With GGA-PBE, we obtain for Cr2ReMoO12 [Pm, no. 6] (remark: doubtful: it includes the strain energy of another functional's geometry) an E_mix (ref. CrMoO6 and CrReO6, both P21/m) of -2.386 meV/atom.